Calculated properties

MnCo5 [C2/m] by r²SCAN -> saturation magnetisation μ_0M_s 2.20 T, spin polarization ratio at the Fermi level -63 %
C8H12N6O4 [P21/c] by r2SCAN+rVV10 -> average electron effective mass 3.90 m_0
HfCoRhAl [F-43m] by r²SCAN -> L* 73, color coordinate a* -2, colour coordinate b* 0.00, colour coordinate C* (CIELAB) 2
BaCa5Ag2 [Immm] by r²SCAN -> occupation n_5p per Ba atom 6.0, barium 5p band centre (filled states only, Fermi level at zero) -14.71 eV, occupation n_4d per Ag atom 9.9, silver 4d band centre (filled states only, Fermi level at zero) -5.00 eV
LaCuGeF [P4/nmm] by r²SCAN -> Bader partial charge averaged over La sites 1.85 e, Bader partial charge averaged over Cu sites -0.21 e, Bader partial charge averaged over Ge sites -0.78 e, Bader partial charge averaged over F sites -0.85 e
HfTi4In [Cmmm] by r²SCAN -> θCW -338 K
Y2Pd3AuSn4 [P-4m2] by r²SCAN -> minimum palladium–tin bond distance d_min 2.55 angstrom, minimum gold–tin bond distance d_min 2.69 angstrom, minimum yttrium–tin bond distance d_min 3.34 angstrom
Ba2V2F11 [P32] by r2SCAN+U shifted to the HSE06 gap -> calculated absorption onset energy minus bandgap 0.00 eV, direct optical absorption onset E_onset at 10 μm⁻¹ 1.92 eV, direct optical absorption coefficient α at λ = 589 nm 16 per μm, theoretical maximum power conversion efficiency of a 0.5 μm thick solar cell from direct absorption 11.6 %
Y5Pd2Al [I4/mcm] by r²SCAN -> magnetic moment 0.1 Bohr magnetons per atom
CsK2IrH6 [Fm-3m] by r2SCAN shifted to the HSE06 gap with spin–orbit coupling -> direct optical absorption onset E_onset at 10 μm⁻¹ 5.24 eV, direct optical absorption coefficient α at λ = 589 nm 0.00 per μm, theoretical maximum power conversion efficiency of a 0.5 μm thick solar cell from direct absorption 0.0 %
BaAu2Si2 [P4/nmm] by r²SCAN -> mean Ba Bader volume 23.9 Å^3, mean Au Bader volume 24.4 Å^3, mean Si Bader volume 16.9 Å^3
CeI2Br [P21/m] by r2SCAN+U -> bromine electric field gradient (Vzz) -10.9 ×10²¹ V/m², η of the EFG at Br 0.37, absolute value of eQV_zz/h at the bromine nucleus 81.4 MHz, highest-frequency Br NQR line 41.6 MHz
MgTe [Cmcm] by r2SCAN+rVV10 shifted to the HSE06 gap -> refractive index n (λ → ∞) 2.20, high-frequency relative permittivity 4.86, index of refraction n for 589 nm light 2.33, static electronic birefringence 0.064, optical anisotropy Δn (589 nm) 0.075, Abbe number 13
MoPd2Pt [I4/mmm] by r²SCAN -> R(450 nm) 71 %, R(550 nm) 66 %, R(633 nm) 67 %, R(650 nm) 66 %
CsRb2Au3Sb2 [R-3m] by r2SCAN+rVV10 -> E(VB) − E(VB−1) 0.17 eV
Cr2RhIr [I4/mmm] by r²SCAN -> mean combined spin moment of each Cr atom and the polarization it induces 2.56 μB